First-principles data

With r²SCAN, we obtain for Co2SiP (P21/c) a Vzz at the Si nucleus of 2.91 ×10²¹ V/m², a (Vxx − Vyy)/Vzz at the Si site of 0.95, a Vzz at the P nucleus of -4.44 ×10²¹ V/m² and a (Vxx − Vyy)/Vzz at the P site of 0.17. Calculations on NiCrO₅P (C2/c) with r²SCAN+U shifted to the HSE06 gap yield a n∞ of 1.87, a clamped-ion dielectric permittivity ε(∞) of 3.48, an index of refraction at 589 nm of 1.90, an optical anisotropy Δn in the long-wavelength limit of 0.076, a 589 nm birefringence of 0.089 and an Abbe's number of 36. With r²SCAN, we obtain for Hf₂CuF₁₁ (C2/c) an E_coh (SOC) of 5.14 eV atom⁻¹. Calculations on C6H2Br2N2O (P212121) with r²SCAN+rVV10 yield a mh* along c of 8.6 m₀, a hole effective mass along the b axis of 11 m₀ and a hole effective mass along the a axis of 35 m₀. With r²SCAN, we obtain for PtV₅ (C2/m) a L* of 81, a CIE 1976 a* coordinate of 4, a color parameter b* of 3 and a CIELAB chroma C* of 4. With r²SCAN+rVV10, we obtain for HfHgS₂ (R3m) an enthalpy of formation of -1.31 eV atom⁻¹. With r²SCAN, we obtain for La4Ni3Zn (Pmm2) an elastic constant C44 of 7.9 GPa, an elastic constant C55 of 6.2 GPa and an elastic constant C66 of 11.7 GPa. Calculations on Fe₂MnBr₈ (C2/m) with r²SCAN+U+rVV10 yield a hole effective mass along [101̄] of 27 m₀ and a hole effective mass along the b axis of 49 m₀.